Computed values

1. RhAg7 (Fm-3m), Zn-on-Ag substitution (next to 12 Ag), 14.3% Zn doping: SOGGA average DOS within approximately ±0.4 eV of the Fermi level 0.402 states/eV per atom